Calculated properties

We ran r2SCAN+rVV10 on the band of the rock of CH3 bonded to Si (mixed with the antisymmetric Si-C stretch of CH3 bonded to Si; the 2nd highest in wavenumber of 3 such; 2 modes per cell) at the reacting site before the step O-SiMe3* + InMe3 → O-InMe2* + SiMe4 (earlier: SiMe3(NMe2) binds at O-H and loses NMe2 as HNMe2) on SiO2(101) (α-cristobalite, 4.9 single silanols/nm²) (lateral cell size 1.6 nm²) and found that its contribution of the assigned motion to the band is 58 %.

When the reaction SiH3N(CH3)2* → SiH2N(CH3)2* + H* on Si-terminated CoSi2(111) precovered with 2.7 Me-amd per nm² (1.49 nm² cell, Me-amd: N,N'-dimethylacetamidinate) is calculated with rev-vdW-DF2 (remark: the layer has a lower arrangement that the search missed), the r(Si···H) of the scissile bond in the transition structure is 1.70 Å, the ν_imag of the transition state (magnitude, slab frozen) is 159 cm^-1, the net QTAIM charge on the adsorbate in the transition state is -0.35 e and the E_ZPE(TS) − E_ZPE(IS) is -0.07 eV.

When Si on As's site at the Ga core of the Lomer edge dislocation in GaAs [F-43m] (Burgers vector 1/2⟨110⟩, line along ⟨110⟩, glide plane (001), core structure: 5/7 ring, one defect per 16.0 Å of line) is calculated with r²SCAN (remark: the crystal between the cell's cores is strongly sheared), the shortest bond length of Si at the dislocation core in the -1 charge state is 2.45 Å, the q_Löwdin(Si) at the dislocation core, defect charge q = -1 is -0.03 e, the distance from the dislocation core center to the most stable site, q = -1 is 2.7 Å and the percentage excess in Voronoi volume, in the pristine core, at its preferred site in charge state -1 is 23.7 %.

When Rh grown on Rh(100) by thermal MeCpRh(CHD)/O3 ALD (doses: 10 Pa for 2 s then 100 Pa for 10 s, with 5 s purges, chd: 1,3-cyclohexadiene) is calculated with a mean-field microkinetic model on optB88-vdW//rev-vdW-DF2 (worse than guessing on published processes) (remark: this model missed its lab check; the model has no sink for the precursor's carbon, so any that stays limits growth; saturation is unsure, as dense layers rebuild the surface; no growth of Rh, with solid RhO2 favoured; that may be false, as this functional puts deposition too far uphill), the net GPC (Rh, 100 °C) is 0.00 atoms/nm².

We ran RPBE//r2SCAN+rVV10 on the etch step (*Ge)2GeF2 + HF(g) + HF(g) → (*Ge)GeF3 + *GeH + HF(g) (HF breaking the Ge-Ge back bond, with a second HF as the proton's relay; once the site has reacted with 1 HF) on (2×1) Ge(100) with one hydrogen atom chemisorbed on each atom of the surface dimers (periodic slab with a lateral area of 1.28 nm²) (remark: not checked against measurements) and found that its ΔE_ads of the co-adsorbed reactant pair (negative if favorable) is -0.31 eV, its energy of reaction for infinitely separated reactants and products is 0.29 eV, its final-state energy relative to the separated reactants (products still adsorbed) is 0.19 eV and its desorption energy of the gas-phase product is 0.11 eV.

When one impact of a neutral 25 eV Ar atom on initially bare monoclinic HfO2(-111), after adding 10.7 HF per nm² (incident along the normal, on a line that passes 1.26 Å from H 0.3 Å below the top and 1.79 Å from F 0.2 Å below the top, slab at 0 K, at the moment of the greatest force on the projectile) is calculated with RPBE on r2SCAN geometries (remark: not checked against measurements; one trajectory, not a mean), the potential energy change ΔE_pot from the resting slab and far-off projectile is 10.66 eV.

When the recoil ejection of Cl from the surface of (0001) surface of ruthenium, initially bare, with 15.9 chlorine atoms added per square nanometer (PKA: outermost Cl with 1 Cl–Ru bond to the surface, E_PKA = 3.496 eV, direction: outward normal, cell: 0.76 nm², temperature: 0 K, one trajectory) is calculated with r2SCAN molecular dynamics, the local magnetic moment in the atomic spheres of the Cl at 13.69 fs is 0.02 Bohr magnetons, the local magnetic moment in the atomic spheres of the Cl at 25.8 fs is 0.09 Bohr magnetons, the local magnetic moment in the atomic spheres of the Cl at 43.33 fs is 0.30 Bohr magnetons, the local magnetic moment in the atomic spheres of the Cl at 68.72 fs is 0.38 Bohr magnetons, the local magnetic moment in the atomic spheres of the Cl at 98.86 fs is 0.46 Bohr magnetons and the local magnetic moment in the atomic spheres of the Cl at 134.59 fs is 0.53 Bohr magnetons.

We ran r²SCAN on an O atom (bonded to 1 In and 2 Ga; 3.74 Å from the defect) at interstitial H (charge -1; as a hydroxyl; nearest metals Ga at 2.4 Å, Ga at 2.7 Å, In at 2.7 Å, Ga at 2.8 Å and In at 3.2 Å) in amorphous In-Ga oxide (In:Ga = 1:5) (remark: not checked against measurements; a learned potential made the glass; it may ionize in a larger cell; metals trap two of the electrons, and in HSE06 such forms are almost never as stable as charge +1; without the cell's charged background, about 0.2 eV higher per unit of positive charge; with the core hole its sign may differ) and found that its O 1s BE shift (initial state only) vs. mean O BE of the defect-free film is 0.04 eV and its change in the atom's initial-state O 1s binding energy on introducing the defect is -0.08 eV.

When adsorbed atomic Br on the (110) surface of Mo [Im-3m] (unreconstructed, with the step along [1-11], on the vicinal (5 4 -1) surface with terraces 11.5 Å wide, one Br per 8.1 Å of step, with Br at the step, bonded to 2 Mo of the step's edge and 1 Mo of the terrace) is calculated with r2SCAN+rVV10 on rescaled PBEsol geometries (remark: not checked against measurements), the energy relative to the most stable terrace site is -0.10 eV.

When an additional O atom in a-Ti38B25N37 (one cell, ground-state site, nearby Ti at 1.91, 1.94, 2.05 and 2.07 Å) is calculated with r²SCAN (remark: a learned potential made the glass), the vibration frequency of the softest of the three oxygen modes in a static host is 293 cm^-1, the ν_2 of O (fixed host, ν_1 ≤ ν_2 ≤ ν_3) is 576 cm^-1 and the O vib. freq. (highest of 3, fixed host) is 623 cm^-1.

When common salt [Fm-3m, #225] (tensile loading in the [111] direction, uniaxial stress state) is calculated with r²SCAN (remark: past the first instability in r2SCAN), the true tensile stress σ at ε = 52.5% is 12.7 GPa, the true tensile stress σ at ε = 55% is 12.6 GPa, the true tensile stress σ at ε = 57.5% is 12.5 GPa and the true tensile stress σ at ε = 60% is 12.4 GPa.

When an O atom (bonded to 2 In and 1 Ga at 1.80 to 2.21 Å) in amorphous multicomponent oxide with In, Ga and Zn cations in a mole ratio of 2:3:1 (pristine structure from quench run 6) is calculated with LAK on r2SCAN geometries (remark: such values missed their lab check; a learned potential made the glass), the ¹⁷O quadrupole coupling C_Q (eQV_zz/h) is 4.65 MHz.

We ran r²SCAN on an In atom (bonded to 5 O; 3.38 Å from the defect) at an O vacancy holding one H (charge -1; as H on metal; the missing O was bonded to 2 In and 1 Ga; nearest metals Ga at 1.6 Å, In at 1.6 Å, In at 2.8 Å, Ga at 3.2 Å and Zn at 3.5 Å) in amorphous multicomponent oxide with In, Ga and Zn cations in a mole ratio of 2:1:2 (remark: not checked against measurements; a learned potential made the glass; it may ionize in a larger cell; metals trap two of the electrons, and in HSE06 such forms are almost never as stable as charge +1; without the cell's charged background, about 0.2 eV higher per unit of positive charge; with the core hole its sign may differ) and found that its In 1s BE shift (initial state only) vs. mean In BE of the defect-free film is 0.03 eV and its change in the atom's initial-state In 1s binding energy on introducing the defect is 0.27 eV.

When Ti interstitial in a-Si3N4 (average of the lowest-energy sites of the cells) is calculated with r²SCAN (remark: not checked against measurements; a learned potential made the glass; the guest binds to a flaw of the glass in some cells), the E(+/0) - E_VBM is 1.77 eV.

We ran r2SCAN with half a core hole on an O atom (neighbours Ga at 1.88 Å (which has 4 O), Zn at 1.94 Å (4 O), Zn at 2.05 Å (4 O), Zn at 2.27 Å (4 O); 2.79 Å from the defect) at an O vacancy (charge +2; the missing O was bonded to 4 Zn; nearest metals Zn at 2.1 Å, Zn at 2.6 Å, Zn at 2.7 Å, Zn at 2.8 Å and Zn at 3.4 Å) in amorphous Ga-Zn oxide (Ga:Zn = 1:5) (remark: such values missed their lab check; a learned potential made the glass) and found that its chemical shift of the O K absorption edge onset vs. the same atom with the defect absent is -0.24 eV and its E_centroid(with defect) − E_centroid(without defect) for the same atom's O K-edge absorption is 0.12 eV.

We ran PBEsol on the band of the antisymmetric N-H stretch of hydrogen-bonded NH2 bonded to Si (4 modes per cell) at the reacting site before the step N-H* + Hf(NMe2)4 → N-Hf(NMe2)3* + HNMe2 on β-Si3N4(10-10) covered with NH2 (4.5 nm⁻²) and NH (4.5 nm⁻²) (lateral cell size 1.3 nm²) (remark: not checked against measurements; rough, from few k-points) and found that its total in-plane IR intensity per cell (both components added) is 130 km/mol.